Computed values

r²SCAN ΔSCF on r²SCAN+rVV10 geometries gives a Ti atom (bonded to 4 Cl, and to O of the surface) of intact adsorbed TiCl4 on clean m-HfO2(-111) (θ = 0.76 nm⁻²) (remark: its lab check passed, but had no case like this; its calibration, in a metal, may not carry over; less sure, as electrons probably drifted into a level that the hole pulls down; less sure for a transition metal in a compound) a core-level Ti 2p3/2 binding energy (from the vacuum level of the adsorbate-free surface, calibrated to one measured line) of 463.43 eV.